Calculated properties

r2SCAN predicts that hexagonal AlNb2B6 (P6/mmm) has a partial DOS of Nb 4d states at E_F per eV and Nb atom of 0.67, a partial DOS of Al 3p states at E_F per eV and Al atom of 0.020 and a partial DOS of B 2p states at E_F per eV and B atom of 0.10.
r²SCAN+U predicts that orthorhombic IrPuKO6 (Imma) has a magnetization M of 0.08 μ_B/atom.
HSE06 gives orthorhombic BiYbLi (Pnma) a theoretical smallest valence-to-conduction band separation at the same k-point of 0.40 eV and a theoretical band gap with SOC of 0.00 eV.
r2SCAN predicts that monoclinic NpO5As (C2/c) has an energy separation to the next valence band of the same spin of 0.00 eV.
HSE06 gives rhombohedral Sn2TeI2 (R-3m) a theoretical bandgap energy of 1.24 eV.
r2SCAN gives monoclinic Nb2BaCs2O7 (C2/m) a convex hull distance ΔE_hull of 0.0 meV atom⁻¹, an E_coh per atom of 5.85 eV/atom and a density of 5.81 g/cm3.
HSE06 gives monoclinic V4BaO9 (P2/c) a theoretical smallest valence-to-conduction band separation at the same k-point of 2.55 eV.
r²SCAN+rVV10 shifted to the HSE06 gap predicts that tetragonal UBaRbSe4 (I4mm) has a theoretical optical absorption onset relative to E_g of 0.17 eV, an absorption threshold for vertical transitions at α = 10 μm⁻¹ of 2.12 eV, an optical absorption coefficient for vertical transitions at a wavelength of 589 nm of 8.6 per μm and a theoretical maximum power conversion efficiency of a 0.5 μm thick solar cell from direct absorption of 24.6 %.
r2SCAN gives monoclinic Sc4GeAs2Se (P2/m) a Sc–As nearest-neighbor distance of 2.70 Å, a Sc–Ge nearest-neighbor distance of 2.72 Å and a Sc–Se nearest-neighbor distance of 2.76 Å.
r²SCAN+rVV10 predicts that monoclinic InBa4I2Br (P2/m) has a density of states at the Fermi level of 0.36 per eV per atom.
HSE06 predicts that tetragonal Cu2BiLaO2Se2 (P4mm) has a theoretical bandgap energy of 1.01 eV.
r2SCAN gives triclinic PdAg2LiCl6 (P1) a m*_DOS (electrons) of 3.6 m0, an effective density of states in the conduction band at room temperature of 1.7e+20 cm⁻³, a CB1–CB2 separation within the CBM spin channel of 0.11 eV, a m_h* of 7.1 m0, a m*_DOS,h of 6.9 m0 and a 300 K effective density of valence-band states N_V of 4.5e+20 cm⁻³.